Computed values

Formula	Space group	System	Theory	Remark	Result
Ga2PtIrBa	P4/nmm	(100)-oriented surface, d_slab = 6.6 Å	r2SCAN meta-GGA	-	surface energy 1.03 J/m2
SnNi8Sc3	Cm	neutral Sc-on-Ni antisite (site 2 of 4), vs. pure elements, 36 atoms/cell	PET-OMat-S (machine-learned potential)	-	formation energy 1.21 eV
Nb2Se3	P3m1	two-dimensional crystal, 2L	rVV10	doubtful	work function 5.26 eV
Pd2Co	I4/mmm	(001)-oriented surface, d_slab = 5.5 Å	r2SCAN meta-GGA	-	surface energy 1.41 J/m2
GaAu2Mg	P6_3/mmc	(10-10)-oriented surface, d_slab = 7.6 Å	DFT (PBEsol)	doubtful	density of states within about 0.2 eV of the Fermi level 0.350 states/eV per atom
RhSn	P-3m1	-	DFT-LDA	-	density of states within about 0.4 eV of the Fermi level 0.422 states/eV per atom
Np2Se5	P42/nmc	(001) surface, 10.3 Å film	rVV10	doubtful: the k-mesh, or the interpolation on it, may be too coarse	magnetic moment 0.95 μB/atom
NiPt2CoFe4	P4mm	(110)-oriented surface, d_slab = 3.8 Å	HSE06 hybrid DFT	doubtful	work function 4.54 eV
YZrBi	I4/mmm	(100) surface, 8.5 Å film	optB86b-vdW	doubtful: it includes the strain energy of another functional's geometry	surface energy 1.43 J/m2
vacancy-ordered double perovskite ZrRb2Cl6	-	(111)-oriented surface, d_slab = 11.7 Å	BEEF-vdW	-	ionization potential 7.27 eV
Al2Ca3O6	I4/mmm	(101)-oriented surface, d_slab = 10.8 Å	DFT-LDA	-	electron affinity 2.49 eV
Ir2B3	P6_3/mmc	(10-10)-oriented surface, d_slab = 10.7 Å	r2SCAN+D3(BJ)-ATM	-	density of states within about 0.2 eV of the Fermi level 0.235 states/eV per atom
AuIr2Sc4	R-3m	Zn at the Au position, on 1 of 4 sublattice sites	HSE12s	-	density of states within about 0.4 eV of the Fermi level 0.491 states/eV per atom
AuCu6In	P-6m2	neutral Cu vacancy (site 1 of 2), 24-atom cell, from the pure elements	SCAN+rVV10	doubtful: it includes the strain energy of another functional's geometry	formation energy 0.82 eV
Mo2NbTi	Fm-3m	-	DFT (PBEsol)	-	theoretical band gap 0.00 eV
SnCdO3	R3c	(11-20)-oriented surface, d_slab = 11.1 Å	r2SCAN+D3(BJ)-ATM	doubtful: it includes the strain energy of another functional's geometry	surface energy 1.49 J/m2
Nb3N	Pnma	(100) surface, 13.7 Å film	r2SCAN meta-GGA	-	theoretical band gap 0.00 eV
YSi	Cmcm	-	HSE06 hybrid DFT	-	volume 21.6 Å³/atom
AgPdF6	P-1	O at the F position (site 1 of 6), on 1 of 36 sublattice sites	r2SCAN+rVV10	doubtful: it includes the strain energy of another functional's geometry	substitution energy 2.15 eV
LaSe2	Immm	(100)-oriented surface, d_slab = 8.6 Å	HSE06 hybrid DFT	-	ionization potential 5.22 eV
BiSeBr	P3m1	two-dimensional crystal, 1L	sX-LDA	doubtful	electron affinity 4.84 eV
Ir3Ru	P4/mmm	(110)-oriented surface, d_slab = 3.8 Å	r2SCAN+SOC	-	work function 5.48 eV
Ti2AlC	R3m	Zr substituting for Ti (site 1 of 2), 1 in 14	r2SCAN+D3(BJ)-ATM	-	substitution energy 0.45 eV
TiSTe	P2/m	two-dimensional crystal, 2L	HSE06+D3(BJ)	doubtful	work function 5.09 eV
Sc3IrGa2Al3	P-62m	-	DFT (PBEsol)	-	volume 17.3 Å³/atom
Ni2Pt2TiHf2As4	Pm	Cu at the Ni position (9-fold site), on 1 of 6 sublattice sites	MACE-MPA-0 (machine-learned potential)	-	substitution energy 0.83 eV
Mo3TiS6Se2	Pmm2	neutral Mo-on-Ti antisite, vs. pure elements, 48 atoms/cell	OFR2	doubtful: it includes the strain energy of another functional's geometry	formation energy 0.62 eV
In2AuCa	Cmcm	(110)-oriented surface, d_slab = 8.4 Å	vdW-DF-cx	doubtful: it includes the strain energy of another functional's geometry	surface energy 1.15 J/m2
WSrBa2O6	C2/m	(010)-oriented surface, d_slab = 9.0 Å	rMS-RPBEl	-	ionization potential 4.95 eV
Mg8LaZn4	I4/mmm	In substituting for Zn (site 1 of 2), 1 in 16	OFR2	doubtful: it includes the strain energy of another functional's geometry	substitution energy -0.16 eV
ordered Hf0.5Zr0.5PdCuAl	P-4m2	-	DFT (PBEsol)	-	density of states within about 0.4 eV of the Fermi level 0.412 states/eV per atom
CsRbHCl	R3m	(11-20) surface, 6.8 Å film	HSE12s	-	electron affinity 0.85 eV